Calculations on the model's 2 W atoms bonded to eight W and two O in the electrode in a stack of amorphous SiO2 between W(110) electrodes with 1.8 more O per nm² with PBEsol on r2SCAN geometries (remark: atoms' shifts narrowly missed their lab check; one small model of the interface; the stack has a lower, rebuilt form) yield a mean initial-state W 4f binding energy shift relative to the electrode-interior average of 0.50 eV, a lowest initial-state W 4f chemical shift referenced to the mean peak position inside the electrode of 0.36 eV and a W 4f ΔBE (initial state, max) vs. the electrode-interior average of 0.64 eV.
Calculations on the model's 45 W atoms bonded to 14 W in the electrode in a stack of monoclinic HfO2(010) between W(110) electrodes with PBEsol on r2SCAN geometries (remark: atoms' shifts narrowly missed their lab check; one small model of the interface) yield a mean initial-state W 4f binding energy shift relative to the electrode-interior average of -0.01 eV, a lowest initial-state W 4f chemical shift referenced to the mean peak position inside the electrode of -0.09 eV and a W 4f ΔBE (initial state, max) vs. the electrode-interior average of 0.08 eV.
Calculations on the model's 16 W atoms bonded to six S in the monolayer WS2 in a stack of non-crystalline HfO2 on top of a single WS2 monolayer with PBEsol on HSE06+D3(BJ) geometries (remark: atoms' shifts narrowly missed their lab check; one small model of the interface) yield a mean initial-state W 4f binding-energy shift (relative to the mean line inside the monolayer WS2) of 0.00 eV, a lowest initial-state W 4f binding-energy shift (relative to the mean line inside the monolayer WS2) of -0.06 eV and a highest initial-state W 4f binding-energy shift (relative to the mean line inside the monolayer WS2) of 0.08 eV.